Computed values

r²SCAN+rVV10 run on a-Si3N4 with an areal density of 4.3 per nm² for NH2 and 4.3 per nm² for NH, (ethylcyclopentadienyl)(pyrrolyl)ruthenium adsorbed on a full inhibitor layer of acetylacetone (enol) (bound by Hacac + NH2* → C5H7O2* + NH3; 3.4 per nm²), less one molecule per cell,, 1.16 nm² cell (remark: not checked against measurements; one patch of a glass that a learned potential made; the slab has a lower form) finished: molecular adsorption energy (negative if bound) = -0.87 eV
optB88-vdW//r²SCAN+rVV10 run on clean Ru(0001), tetrakis(dimethylamido)hafnium adsorbed on a full inhibitor layer of benzotriazole (bound by benzotriazole → C6H5N3*; 1.9 per nm²), 1.57 nm² cell (remark: not checked against measurements) finished: molecular adsorption energy (negative if bound) = -1.30 eV
ωB97M-V//r²SCAN+rVV10 run on methylated amorphous SiO2 with 2.8 Si-CH3/nm² and 1.4 OH/nm² (model of SiOCH), tricarbonyl(2,3-dimethylbutadiene)ruthenium adsorbed on a full inhibitor layer of (dimethylamino)trimethylsilane (bound by SiMe3(NMe2) + H* → SiC3H9* + C2H7N; 0.7 per nm²), 1.45 nm² cell (remark: not checked against measurements; one patch of a glass that a learned potential made; the slab may have a lower form) finished: molecular adsorption energy (negative if bound) = -0.68 eV
rev-vdW-DF2//r²SCAN+rVV10 run on clean W(110), dichlorobis(cyclopentadienyl)hafnium adsorbed on a full inhibitor layer of acetic acid (bound by AcOH → C2H3O2* + ½ H2; 7.4 per nm²), 1.48 nm² cell (remark: not checked against measurements) finished: molecular adsorption energy (negative if bound) = -0.46 eV
ωB97M-V//r²SCAN+rVV10 run on OH-terminated amorphous HfO2 (6.7 OH nm⁻²), H2 adsorbed on a full inhibitor layer of 3-hexyne (bound by hexyne + H* → C6H11*; 2.5 per nm²), 1.19 nm² cell (remark: r2SCAN+rVV10 missed its lab check on layers' densities and losses; one patch of a glass that a learned potential made) finished: molecular adsorption energy (negative if bound) = -0.16 eV